Computed values

## triclinic Ti$_8$GeSi$_7$ (P$\bar{1}$), Va$_{Ti}^{0}$ defect, site 2i at 0.09 0.41 0.13, Ti-rich
r2SCAN results
formation energy: 3.02 eV

## CaPdSn (Pnma), neutral Pd vacancy, Pd-rich
r2SCAN results
formation energy: 1.81 eV

## orthorhombic antiperovskite Sr$_3$SiO, Va$_{O}^{0}$ defect, O-rich
r2SCAN+rVV10 results
formation energy: 7.13 eV

## Zr5Sn3P (P63/mcm), neutral Sn vacancy, Sn-rich
r2SCAN results
formation energy: 3.81 eV

## WC-type RuB, Va$_{B}^{0}$ defect, B-rich
r2SCAN results
formation energy: 1.66 eV

## monoclinic SnBa$_3$P$_3$ (P2$_1$/c), Va$_{P}^{0}$ defect, site 4e at 0.34 0.03 0.08, P-rich
r2SCAN+rVV10 results
formation energy: 2.01 eV

## monoclinic AlCoSi (P2$_1$/m), Va$_{Co}^{0}$ defect, Co-rich
r2SCAN results
formation energy: 1.34 eV

## hexagonal Mo$_2$SeS$_3$ (P$\bar{6}$m2), Va$_{S}^{0}$ defect, site 2g at 0 0 0.31, S-rich
r2SCAN+rVV10 results
formation energy: 3.24 eV

## Ruddlesden–Popper Ti$_2$Sr$_3$O$_7$, Va$_{O}^{0}$ defect, site 2b at 0 0 0.5, O-rich
r2SCAN results
formation energy: 4.52 eV

## chalcopyrite CuGaS2 (I-42d), neutral S vacancy, S-rich
r2SCAN results
formation energy: 2.96 eV

## rhombohedral Ni$_4$BaO$_8$ (R$\bar{3}$m), Va$_{O}^{0}$ defect, site 6c at 0 0 0.22, O-rich
r2SCAN+U results
remark: Another defect let the crystal relax to a form that is 5 meV per atom lower, so the crystal is unstable at 0 K, and these numbers are for the undistorted form
formation energy: 1.09 eV

## monoclinic InCuBaF$_7$ (C2/c), Va$_{Ba}^{0}$ defect, Ba-rich
r2SCAN results
formation energy: 12.35 eV

## orthorhombic Ni$_2$Sc$_3$Si$_3$ (Cmcm), Va$_{Ni}^{0}$ defect, Ni-rich
r2SCAN results
formation energy: 2.20 eV

## cubic RhSbS (P2$_1$3), Va$_{Sb}^{0}$ defect, Sb-rich
r2SCAN results
formation energy: 3.99 eV

## Rb2BaCr2O8 (R-3m), neutral Cr vacancy, Cr-rich
r2SCAN results
formation energy: 10.35 eV

## alpha-Zr$_2$N$_2$S, Va$_{N}^{0}$ defect, N-rich
r2SCAN results
formation energy: 2.81 eV